With r2SCAN+rVV10, we obtain for LiTlReCl6 in P-31c a Cl 3p-band center vs. VBM (occupied states) of -2.93 eV.

Calculations on WFeP8 in P-31c with HSE06 yield a theoretical energy gap including spin-orbit interaction of 0.00 eV.

Calculations on Y2NbPt4Ge3 in P-4m2 with r²SCAN yield a formation enthalpy of -0.93 eV per atom.

With r²SCAN, we obtain for Cr5SnSe8 in Cm a theoretical bandgap of 0.00 eV.

With r²SCAN, we obtain for Sc2NpO6 in P42/mnm an effective mass of electrons of 18.00 m0.

With r²SCAN, we obtain for Pd6AuSn in C2/m an unscreened plasma energy of the conduction electrons of 5.15 eV, a lowest principal unscreened plasma frequency of 5.03 eV, a Q_LSP (−ε′/ε″) at 633 nm of 0.43, a solar absorptance α_s (opaque) of 35 %, a visible light transmittance of a 10 nm film of 25 % and a width of the hyperbolic region of 0.00 eV.

With HSE06, we obtain for Sc2PuI6 in C2/m a theoretical E_g^dir of 0.56 eV.

Calculations on Y2Rh3Sn5 in Cmc21 with r²SCAN yield a formation enthalpy of -0.76 eV per atom.

Calculations on NaB3SeO7 in P21/c with r²SCAN yield an E_above_hull of 0.0 meV/atom, an E_coh of 5.62 eV per atom and a volumetric mass density of 2.68 g/cm3.

Calculations on ordered CdGe0.5Si0.5P2 in I-4 with GW (G₀W₀@r2SCAN) yield a theoretical bandgap of 2.16 eV.

Calculations on barium tellurite in P21/c with r²SCAN yield an average Bader charge of Ba of 1.65 e, an average Bader charge of Te of 2.23 e and an average Bader charge of O of -1.29 e.

With r²SCAN, we obtain for SrMg3Al8 in P3m1 an unscreened plasma energy of the conduction electrons of 5.24 eV, a lowest principal unscreened plasma frequency of 4.37 eV, a lowest plasmon energy of 13.57 eV, a Q_LSP (−ε′/ε″) at 633 nm of 0.95, a solar absorptance α_s (opaque) of 20 % and a visible light transmittance of a 10 nm film of 14 %.

With r2SCAN+U+rVV10, we obtain for C4H20MnN4O18V6 in P-1 a Curie–Weiss θ of 0.20 K.

With r2SCAN + spin-orbit coupling, we obtain for In2SiS3 in P-1 a spin splitting ΔE_VB of 0.00 meV, a linear-in-k valence-band spin-splitting parameter of 0.00 eV Å, a conduction-band spin splitting Δ_c of 0.00 meV and a conduction band spin splitting parameter α_c of 0.00 eV Å.

With r2SCAN+rVV10, we obtain for Ba2AlBiSb in Pmmn a shear modulus G of 14.9 GPa, a Young's modulus (Y) of 38.4 GPa, a Poisson ratio of 0.29, a volumetric mass density of 5.54 g/cm3, a hydrostatic bulk modulus of 29.9 GPa and an A^U of 0.29.

With r²SCAN, we obtain for BaAu4In4 in P42/nmc a volume per atom of 24.6 Å3/atom.